First-principles data

Compound, Functional, Remark, Work of separation W_sep [J m-2]
tetragonal Sn (100)/high-temperature BaSiO3 (001) interface, r2SCAN+rVV10, this method failed a lab check: work of separation, 0.553